Simulation summary

Compound & Case & Theory & Remark & Result \\
\hline
amorphous In-Ga-Zn-O (In:Ga:Zn = 3:1:2) & O atom (bonded to 1 In, 1 Ga and 2 Zn; 2.72 Å from the defect) at an O vacancy holding one H (charge -1; as H on metal; the missing O was bonded to 3 In and 1 Ga; nearest metals In at 2.0 Å, Ga at 2.1 Å, In at 2.2 Å, In at 2.2 Å and Zn at 3.3 Å) & HSE06 on r2SCAN geometries & such values missed their lab check; a learned potential made the glass; it may ionize in a larger cell; metals trap two of the electrons, and in HSE06 such forms are almost never as stable as charge +1; the sign means little, as η is near 1 & ¹⁷O quadrupolar coupling constant C_Q -2.45 MHz \\
amorphous indium gallium oxide with an atomic In:Ga ratio of 1:5 & O atom (bonded to 1 In and 2 Ga; 3.20 Å from the defect) at an O vacancy (charge +2; the missing O was bonded to 1 In and 2 Ga; nearest metals Ga at 1.7 Å, Ga at 2.3 Å, In at 2.5 Å, Ga at 3.0 Å and Ga at 3.2 Å) & HSE06 on r2SCAN geometries & such values missed their lab check; a learned potential made the glass & ¹⁷O quadrupolar coupling constant C_Q 4.30 MHz \\
amorphous gallium zinc oxide with an atomic Ga:Zn ratio of 5:1 & O atom (bonded to 4 Ga; to 3 Ga without the defect; 3.07 Å from the defect) at an O vacancy (charge 0; the missing O was bonded to 3 Ga and 1 Zn; nearest metals Ga at 1.6 Å, Ga at 1.8 Å, Ga at 2.1 Å, Zn at 2.7 Å and Ga at 3.5 Å) & LAK on r2SCAN geometries & such values missed their lab check; a learned potential made the glass; the sign means little, as η is near 1 & ¹⁷O quadrupolar coupling constant C_Q 2.16 MHz \\
amorphous Ga-Zn oxide (Ga:Zn = 2:1) & O atom (bonded to 2 Ga and 1 Zn; 2.74 Å from the defect) at an O vacancy (charge 0; the missing O was bonded to 2 Ga and 1 Zn; nearest metals Ga at 1.5 Å, Ga at 1.6 Å, Zn at 1.6 Å, Zn at 3.7 Å and Ga at 3.8 Å) & r²SCAN & such values missed their lab check; a learned potential made the glass & ¹⁷O quadrupolar coupling constant C_Q 4.02 MHz; asymmetry ηQ of the quadrupole coupling tensor 0.81 \\
amorphous In-Ga-Zn-O (In:Ga:Zn = 1:3:6) & O atom (bonded to 1 In and 3 Zn; 3.42 Å from the defect) at an O vacancy with one H 2.4 Å away (charge -1; as H on metal; the missing O was bonded to 2 In, 1 Ga and 1 Zn; the metals nearest to the vacant site are In at 1.7 Å, Ga at 1.9 Å, Zn at 2.3 Å, In at 2.6 Å and Zn at 3.4 Å) & r²SCAN & such values missed their lab check; a learned potential made the glass; it may ionize in a larger cell; metals trap two of the electrons, and in HSE06 such forms are almost never as stable as charge +1 & ¹⁷O quadrupolar coupling constant C_Q -2.21 MHz; asymmetry ηQ of the quadrupole coupling tensor 0.21 \\
amorphous In-Zn oxide (In:Zn = 1:1) & O atom (bonded to 3 In and 1 Zn; 2.93 Å from the defect) at an O vacancy holding two H (charge +2; as one H on metal and a hydroxyl; the missing O was bonded to 2 In and 2 Zn; nearest metals Zn at 1.9 Å, In at 2.1 Å, Zn at 2.6 Å, In at 3.0 Å and In at 3.6 Å) & HSE06 on r2SCAN geometries & such values missed their lab check; a learned potential made the glass & ¹⁷O quadrupolar coupling constant C_Q -2.28 MHz \\
amorphous In-Ga-Zn-O (In:Ga:Zn = 1:2:1) & O atom (bonded to 2 Ga and 1 Zn; 3.06 Å from the defect) at interstitial H (charge -1; as H on metal; nearest metals Ga at 1.5 Å, Ga at 2.6 Å, Ga at 2.8 Å, Ga at 3.4 Å and Zn at 3.4 Å) & r²SCAN & such values missed their lab check; a learned potential made the glass; usually not the lowest form at this charge; includes a lasting rearrangement of the glass & ¹⁷O quadrupolar coupling constant C_Q 4.62 MHz; asymmetry ηQ of the quadrupole coupling tensor 0.31 \\
amorphous Ga₂O₃ & O atom (bonded to 3 Ga at 1.85 to 1.97 Å), quenched, defect-free, sample ID 5 & HSE06 on r2SCAN geometries & such values missed their lab check; a learned potential made the glass & ¹⁷O quadrupolar coupling constant C_Q 5.22 MHz \\
amorphous gallium zinc oxide with an atomic Ga:Zn ratio of 1:2 & O atom (bonded to 1 Ga and 2 Zn at 1.82 to 2.02 Å), quenched, defect-free, sample ID 3 & r²SCAN & such values missed their lab check; a learned potential made the glass & ¹⁷O quadrupolar coupling constant C_Q -5.05 MHz; asymmetry ηQ of the quadrupole coupling tensor 0.79 \\
amorphous In-Ga-Zn-O (In:Ga:Zn = 2:3:1) & O atom (bonded to 3 Ga at 1.87 to 1.98 Å), quenched, defect-free, sample ID 5 & r²SCAN & such values missed their lab check; a learned potential made the glass & ¹⁷O quadrupolar coupling constant C_Q 3.95 MHz; asymmetry ηQ of the quadrupole coupling tensor 0.20 \\
amorphous indium gallium oxide with an atomic In:Ga ratio of 2:1 & O atom (bonded to 2 In and 1 Ga; 3.21 Å from the defect) at an O vacancy (charge +2; the missing O was bonded to 1 In and 2 Ga; nearest metals Ga at 2.1 Å, In at 2.2 Å, Ga at 2.6 Å, Ga at 2.8 Å and In at 3.6 Å) & r²SCAN & such values missed their lab check; a learned potential made the glass; includes a lasting rearrangement of the glass; the sign means little, as η is near 1 & ¹⁷O quadrupolar coupling constant C_Q -5.02 MHz; asymmetry ηQ of the quadrupole coupling tensor 0.93 \\
amorphous In-Ga-Zn-O (In:Ga:Zn = 1:1:4) & O atom (bonded to 1 Ga and 2 Zn at 1.85 to 1.93 Å), quenched, defect-free, sample ID 5 & HSE06 on r2SCAN geometries & such values missed their lab check; a learned potential made the glass & ¹⁷O quadrupolar coupling constant C_Q 4.34 MHz \\
amorphous In-Ga-Zn oxide (In:Ga:Zn = 3:1:1) & O atom (bonded to 1 In, 1 Ga and 1 Zn; 2.53 Å from the defect) at interstitial H (charge -1; as H on metal; nearest metals In at 1.9 Å, In at 1.9 Å, Ga at 3.2 Å, Ga at 3.3 Å and Ga at 3.3 Å) & HSE06 on r2SCAN geometries & such values missed their lab check; a learned potential made the glass; usually not the lowest form at this charge & ¹⁷O quadrupolar coupling constant C_Q 4.82 MHz \\
amorphous In-Ga-Zn-O (In:Ga:Zn = 4:1:1) & O atom (bonded to 2 In, 1 Ga and 1 Zn; 3.11 Å from the defect) at an O vacancy (charge +2; the missing O was bonded to 2 In and 1 Ga; nearest metals In at 2.0 Å, Ga at 2.1 Å, In at 2.7 Å, Zn at 3.1 Å and Ga at 3.1 Å) & r²SCAN & such values missed their lab check; a learned potential made the glass & ¹⁷O quadrupolar coupling constant C_Q 1.79 MHz; asymmetry ηQ of the quadrupole coupling tensor 0.52 \\
amorphous indium zinc oxide with an atomic In:Zn ratio of 1:2 & O atom (bonded to 1 In and 3 Zn; 1.57 Å from the defect) at an O vacancy (charge +2; the missing O was bonded to 2 In and 2 Zn; nearest metals Zn at 1.7 Å, In at 2.2 Å, In at 2.3 Å, Zn at 2.9 Å and Zn at 3.2 Å) & LAK on r2SCAN geometries & such values missed their lab check; a learned potential made the glass & ¹⁷O quadrupolar coupling constant C_Q 1.68 MHz \\
amorphous In-Ga-Zn-O (In:Ga:Zn = 3:2:1) & O atom (bonded to 2 In, 1 Ga and 1 Zn at 1.91 to 2.23 Å), quenched, defect-free, sample ID 7 & r²SCAN & such values missed their lab check; a learned potential made the glass & ¹⁷O quadrupolar coupling constant C_Q -1.23 MHz; asymmetry ηQ of the quadrupole coupling tensor 0.87 \\
amorphous In-Ga-Zn-O (In:Ga:Zn = 1:3:2) & O atom (bonded to 1 Ga and 2 Zn; 2.34 Å from the defect) at interstitial H (charge -1; as H on metal; nearest metals Zn at 1.6 Å, Ga at 1.9 Å, Ga at 2.7 Å, Zn at 2.7 Å and Zn at 3.6 Å) & r²SCAN & such values missed their lab check; a learned potential made the glass; usually not the lowest form at this charge & ¹⁷O quadrupolar coupling constant C_Q 5.50 MHz; asymmetry ηQ of the quadrupole coupling tensor 0.18 \\
amorphous In-Ga-Zn-O (In:Ga:Zn = 5:1:6) & O atom (bonded to 2 In and 2 Zn; 3.63 Å from the defect) at an O vacancy holding one H (charge +1; as H on metal; the missing O was bonded to 3 In and 1 Zn; nearest metals Zn at 2.0 Å, In at 2.3 Å, In at 2.4 Å, In at 2.8 Å and In at 2.8 Å) & LAK on r2SCAN geometries & such values missed their lab check; a learned potential made the glass & ¹⁷O quadrupolar coupling constant C_Q 2.42 MHz \\
amorphous gallium zinc oxide with an atomic Ga:Zn ratio of 1:1 & O atom (bonded to 2 Ga and 1 Zn; 3.10 Å from the defect) at an O vacancy (charge +2; the missing O was bonded to 2 Ga and 2 Zn; nearest metals Ga at 1.8 Å, Ga at 2.0 Å, Zn at 2.1 Å, Zn at 2.6 Å and Zn at 3.4 Å) & HSE06 on r2SCAN geometries & such values missed their lab check; a learned potential made the glass & ¹⁷O quadrupolar coupling constant C_Q 4.87 MHz \\
amorphous indium gallium oxide with an atomic In:Ga ratio of 1:2 & O atom (bonded to 1 In and 2 Ga at 1.85 to 2.16 Å), quenched, defect-free, sample ID 5 & HSE06 on r2SCAN geometries & such values missed their lab check; a learned potential made the glass & ¹⁷O quadrupolar coupling constant C_Q 5.75 MHz \\
amorphous In-Ga-Zn oxide (In:Ga:Zn = 1:4:1) & O atom (bonded to 3 Ga; 2.63 Å from the defect) at an O vacancy holding one H (charge -1; as H on metal; the missing O was bonded to 2 Ga and 1 Zn; nearest metals Zn at 1.6 Å, Ga at 1.7 Å, Ga at 1.9 Å, Ga at 3.2 Å and Ga at 3.2 Å) & HSE06 on r2SCAN geometries & such values missed their lab check; a learned potential made the glass; metals trap two of the electrons, and in HSE06 such forms are almost never as stable as charge +1 & ¹⁷O quadrupolar coupling constant C_Q 6.31 MHz \\
amorphous indium zinc oxide with an atomic In:Zn ratio of 5:1 & O atom (bonded to 4 In; 2.88 Å from the defect) at an O vacancy holding one H (charge +1; as H on metal; the missing O was bonded to 4 In; nearest metals In at 2.0 Å, In at 2.4 Å, In at 2.5 Å, In at 2.7 Å and Zn at 3.1 Å) & HSE06 on r2SCAN geometries & such values missed their lab check; a learned potential made the glass; the sign means little, as η is near 1 & ¹⁷O quadrupolar coupling constant C_Q 2.82 MHz \\
amorphous InGaZnO₄ generated with a cooling rate of 3 K/ps & O atom (bonded to 1 In and 2 Ga; 2.81 Å from the defect) at an O vacancy holding two H (charge +2; as one H on metal and a hydroxyl; the missing O was bonded to 2 In and 2 Zn; nearest metals In at 2.1 Å, In at 2.1 Å, Zn at 2.2 Å, Zn at 2.5 Å and Ga at 3.4 Å) & HSE06 on r2SCAN geometries & such values missed their lab check; a learned potential made the glass & ¹⁷O quadrupolar coupling constant C_Q 5.78 MHz \\
amorphous indium zinc oxide with an atomic In:Zn ratio of 2:1 & O atom (bonded to 2 In and 2 Zn at 1.96 to 2.28 Å), quenched, defect-free, sample ID 6 & r²SCAN & such values missed their lab check; a learned potential made the glass & ¹⁷O quadrupolar coupling constant C_Q 4.07 MHz; asymmetry ηQ of the quadrupole coupling tensor 0.41 \\